compound	space group	case	method	lattice strain perpendicular to the (110) planes [%]
Ru₂GeSi	#123	-1% biaxial strain in the (110) plane	r2SCAN	1.028
rutile SnO2	P42/mnm	-1.2% biaxial strain in the (110) plane	PBEsol	0.469